First-principles data

Calculations on CuCaSi2 (Cmcm, No. 63) with r2SCAN meta-GGA yield a nearest neighbours (Cu–Si) of 2.34 Å and a nearest neighbours (Ca–Cu) of 3.06 Å.
Calculations on AuSc2 (Pnma, No. 62) with r2SCAN meta-GGA yield a nearest neighbours (Sc–Au) of 2.70 Å.
Calculations on ordered Ba0.5Sr1.5Zn (P4mm, No. 99) with r2SCAN meta-GGA yield a nearest neighbours (Sr–Zn) of 3.35 Å and a nearest neighbours (Ba–Zn) of 3.47 Å.
Calculations on SnZnTi4 (Pmmn, No. 59) with r2SCAN meta-GGA yield a nearest neighbours (Ti–Zn) of 2.61 Å, a nearest neighbours (Ti–Ti) of 2.64 Å and a nearest neighbours (Zn–Sn) of 2.64 Å.
With r2SCAN meta-GGA, we obtain for Ir3YP2 (C2/m, No. 12) a nearest neighbours (Ir–P) of 2.24 Å, a nearest neighbours (Y–P) of 2.92 Å and a nearest neighbours (Y–Ir) of 2.97 Å.
Calculations on Os2Ra3O9 (R-3m, No. 166) with r2SCAN meta-GGA yield a nearest neighbours (Os–O) of 1.84 Å and a nearest neighbours (Ra–O) of 2.82 Å.
With r2SCAN+U, we obtain for Fe2HoBaO5 (Pmma, No. 51) a nearest neighbours (Fe–O) of 1.89 Å, a nearest neighbours (Ho–O) of 2.38 Å and a nearest neighbours (Ba–O) of 2.78 Å.
Calculations on AlRuMnNb (F-43m, No. 216) with r2SCAN meta-GGA yield a nearest neighbours (Mn–Al) of 2.68 Å, a nearest neighbours (Nb–Mn) of 2.68 Å and a nearest neighbours (Nb–Ru) of 2.68 Å.
Calculations on W2FeB2 (Immm) with r2SCAN meta-GGA yield a nearest neighbours (B–B) of 1.83 Å, a nearest neighbours (Fe–B) of 2.10 Å and a nearest neighbours (W–B) of 2.32 Å.
With r2SCAN+rVV10, we obtain for TlAt5 (Cm, No. 8) a nearest neighbours (At–At) of 3.03 Å and a nearest neighbours (Tl–At) of 3.46 Å.
Calculations on MgNaRb2Cl5 (Cmc2_1, No. 36) with r2SCAN+rVV10 yield a nearest neighbours (Mg–Cl) of 2.48 Å, a nearest neighbours (Na–Cl) of 2.55 Å and a nearest neighbours (Rb–Cl) of 3.11 Å.
Calculations on Mg3Zn8Al (R3m) with r2SCAN meta-GGA yield a nearest neighbours (Zn–Zn) of 2.54 Å, a nearest neighbours (Zn–Al) of 2.95 Å and a nearest neighbours (Mg–Zn) of 2.96 Å.
With r2SCAN meta-GGA, we obtain for Sn4RuSr (I4/mcm, No. 140) a nearest neighbours (Ru–Sn) of 2.81 Å and a nearest neighbours (Sr–Sn) of 3.44 Å.
With r2SCAN meta-GGA, we obtain for Ni2Co (I4/mmm, No. 139) a nearest neighbours (Co–Co) of 2.45 Å and a nearest neighbours (Ni–Ni) of 2.45 Å.
Calculations on MnPtCr2O8 (Cmmm) with r2SCAN+U yield a nearest neighbours (Mn–O) of 1.88 Å, a nearest neighbours (Cr–O) of 1.91 Å and a nearest neighbours (Pt–O) of 1.94 Å.
With r2SCAN+rVV10, we obtain for AlInNa2Te4 (I-4, No. 82) a nearest neighbours (Al–Te) of 2.61 Å, a nearest neighbours (In–Te) of 2.79 Å and a nearest neighbours (Na–Te) of 3.07 Å.
With r2SCAN meta-GGA, we obtain for Sn4Pt3MgLa2 (P-4m2, No. 115) a nearest neighbours (Pt–Sn) of 2.63 Å, a nearest neighbours (Mg–Sn) of 2.77 Å and a nearest neighbours (La–Sn) of 3.44 Å.
Calculations on AlCuPdZr (F-43m, No. 216) with r2SCAN meta-GGA yield a nearest neighbours (Pd–Al) of 2.74 Å, a nearest neighbours (Zr–Cu) of 2.74 Å and a nearest neighbours (Zr–Pd) of 2.74 Å.
With r2SCAN+rVV10, we obtain for C12H24N2O2 (P2_1/c, No. 14) a nearest neighbours (H–O) of 1.01 Å, a nearest neighbours (H–N) of 1.02 Å and a nearest neighbours (C–H) of 1.09 Å.
Calculations on Zn3Cu2Ba (Cmcm, No. 63) with r2SCAN meta-GGA yield a nearest neighbours (Cu–Zn) of 2.51 Å and a nearest neighbours (Ba–Zn) of 3.30 Å.
Calculations on CrCoRbTe3 (P2_1/m, No. 11) with r2SCAN+rVV10 yield a nearest neighbours (Co–Co) of 2.56 Å, a nearest neighbours (Co–Te) of 2.59 Å, a nearest neighbours (Cr–Te) of 2.74 Å and a nearest neighbours (Rb–Te) of 3.60 Å.
With r2SCAN meta-GGA, we obtain for TiZrCe2N5 (Cmc2_1, No. 36) a nearest neighbours (Ti–N) of 1.91 Å, a nearest neighbours (Zr–N) of 2.16 Å and a nearest neighbours (Ce–N) of 2.31 Å.
With r2SCAN meta-GGA, we obtain for AlPd12Sc3 (P4/mmm, No. 123) a nearest neighbours (Pd–Al) of 2.72 Å, a nearest neighbours (Pd–Pd) of 2.72 Å and a nearest neighbours (Sc–Pd) of 2.80 Å.
Calculations on Ruddlesden–Popper Cd2Cs3Cl7 with r2SCAN+rVV10 yield a nearest neighbours (Cd–Cl) of 2.58 Å and a nearest neighbours (Cs–Cl) of 3.43 Å.
With r2SCAN meta-GGA, we obtain for Cr4WHf (F-43m, No. 216) a nearest neighbours (Cr–Cr) of 2.43 Å, a nearest neighbours (Hf–Cr) of 2.86 Å and a nearest neighbours (W–Cr) of 2.86 Å.
With r2SCAN meta-GGA, we obtain for Al3Au2Sr (C2/m, No. 12) a nearest neighbours (Au–Al) of 2.54 Å, a nearest neighbours (Sr–Au) of 3.27 Å and a nearest neighbours (Sr–Al) of 3.29 Å.
With r2SCAN meta-GGA, we obtain for PtCu2Zn (I-4m2) a nearest neighbours (Cu–Cu) of 2.62 Å, a nearest neighbours (Pt–Cu) of 2.62 Å and a nearest neighbours (Pt–Zn) of 2.62 Å.
With r2SCAN meta-GGA, we obtain for Zr5CBi3 (P6_3/mcm, No. 193) a nearest neighbours (Zr–C) of 2.36 Å, a nearest neighbours (Zr–Zr) of 2.97 Å and a nearest neighbours (Zr–Bi) of 3.01 Å.
With r2SCAN+rVV10, we obtain for AuRhBaSb2 (P4/nmm, No. 129) a nearest neighbours (Rh–Sb) of 2.62 Å, a nearest neighbours (Au–Sb) of 2.85 Å and a nearest neighbours (Ba–Sb) of 3.54 Å.
With r2SCAN meta-GGA, we obtain for ScMgCu4Sn2 (P4/mmm) a nearest neighbours (Cu–Sn) of 2.72 Å, a nearest neighbours (Mg–Cu) of 2.72 Å and a nearest neighbours (Sc–Cu) of 2.79 Å.
With r2SCAN+rVV10, we obtain for ZrNp2Rb2S6 (C2/m, No. 12) a nearest neighbours (Zr–S) of 2.60 Å, a nearest neighbours (Np–S) of 2.79 Å and a nearest neighbours (Rb–S) of 3.30 Å.
With r2SCAN meta-GGA, we obtain for Cr5Mn4 (I4/mmm) a nearest neighbours (Cr–Mn) of 2.61 Å and a nearest neighbours (Cr–Cr) of 2.63 Å.